DFT results

When SrTiO3 (perovskite, 4 f.u. cell, 1 Zn in place of Ti, 2 La in place of Sr) (lowest arrangement found, stress-free, space group P1) is calculated with r²SCAN+rVV10 (remark: not checked against measurements), the mean bond length of Zn is 2.065 Å, the shortest bond of Zn is 2.041 Å, the effective coordination number of Zn is 6, the largest displacement of Zn from its ideal site is 0.07 Å and the largest displacement of O from its ideal site is 0.38 Å.
When the 180° domain wall parallel to (10-10) in Zn0.500Mg0.500O (wurtzite, P6_3mc) (the zigzag inversion boundary IDB*, one random arrangement of 216 sites) is calculated with r²SCAN+rVV10, the mean bond length of Zn (inside a domain) is 1.974 Å, the mean bond length of Mg (inside a domain) is 1.963 Å, the mean bond length of Zn (at the wall) is 1.973 Å and the mean bond length of Mg (at the wall) is 1.960 Å.